r2SCAN+rVV10 with HSE06 band edges predicts that a Ti₃Al(101̄0)/monoclinic ZrO₂(110) Schottky contact (remark: this method failed a lab check: a barrier's change between two metals on one substrate) has an electron barrier of 1.18 eV and a hole barrier of 4.02 eV.
r2SCAN+rVV10 with HSE06 band edges gives Fm-3m Al(110) on Pm-3m KMgF3(110), fit 3 (remark: this method failed a lab check: a barrier's change between two metals on one substrate) an electron barrier of 2.51 eV and a hole barrier of 7.29 eV.
r2SCAN+rVV10 with HSE06 band edges predicts that Fm-3m Ag(110) on Fdd2 Ag2O3(010) (remark: this method failed a lab check: a barrier's change between two metals on one substrate) has an electron barrier of 0.385 eV and a hole barrier of 1.32 eV.
r2SCAN with hybrid band edges predicts that amorphous Hf0.7Y0.3O1.85 on GaN (remark: a learned potential made the glass; this method failed a lab check: barrier for electrons) has an electron barrier of 1.86 eV.
r2SCAN+rVV10 with HSE06 band edges predicts that a Sm(0001)/BaF₂(111) Schottky contact (remark: this method failed a lab check: a barrier's change between two metals on one substrate; 4f levels left out) has an electron barrier of 1.37 eV and a hole barrier of 7.47 eV.
r2SCAN+rVV10 with HSE06 band edges predicts that a Mg(0001)/BaO₂(001) Schottky contact (remark: this method failed a lab check: a barrier's change between two metals on one substrate) has an electron barrier of 0.814 eV and a hole barrier of 3.04 eV.
r2SCAN+rVV10 with HSE06 band edges predicts that a 1T'-MoTe₂(001)/CsHgF₃(110) Schottky contact (remark: this method failed a lab check: a barrier's change between two metals on one substrate) has an electron barrier of 0.157 eV and a hole barrier of 2.17 eV.
r2SCAN with hybrid band edges gives a-Ta₀.₇La₀.₃O₁.₃₄N₀.₅₇ on 4H-SiC (remark: a learned potential made the glass; this method failed a lab check: barrier for electrons) an electron barrier of -0.291 eV.
r2SCAN+rVV10 with HSE06 band edges predicts that P42/mnm TaO2(110) on Pnma Ca3SiO(110) (remark: this method failed a lab check: a barrier's change between two metals on one substrate) has an electron barrier of 0.953 eV and a hole barrier of -0.399 eV.
r2SCAN+rVV10 with HSE06 band edges predicts that a Ta₂C(0001)/TlAlF₄(001) Schottky contact (remark: this method failed a lab check: a barrier's change between two metals on one substrate) has an electron barrier of 2.29 eV and a hole barrier of 2.97 eV.
r2SCAN with HSE06 band edges gives Ge(100) covered by ZrSi₂ (remark: this method failed a lab check: a barrier's change between two contacts on one III–V crystal; this method failed a lab check: a barrier's change between two nitrides or other such compounds on Si or Ge) an electron barrier of 0.456 eV and a hole barrier of 0.197 eV.
r2SCAN+rVV10 with HSE06 band edges predicts that a Pd₂₀Te₇(112̄0)/tetragonal ZrO₂(001) Schottky contact (remark: this method failed a lab check: a barrier's change between two metals on one substrate) has an electron barrier of 1.58 eV and a hole barrier of 4.11 eV.